{"compound": "Se vacancy with added F near the interface of h-BN on monolayer WSe2", "system": "1.6 Å from interface 1, on the WSe2 monolayer side", "method": "HSE06+D3(BJ)", "remark": "one site in one model; includes a wider rearrangement of the stack; not checked against measurements", "binding energy (positive if bound) relative to interstitial F 0.1 Å into the monolayer WSe2 (Fermi level at the VBM of monolayer WSe2) [eV]": 3.27, "binding energy (positive if bound) relative to interstitial F 0.1 Å into the monolayer WSe2 (Fermi level at mid-gap of monolayer WSe2) [eV]": 1.64, "binding energy (positive if bound) relative to interstitial F 0.1 Å into the monolayer WSe2 (Fermi level at the CBM of monolayer WSe2) [eV]": 0.45}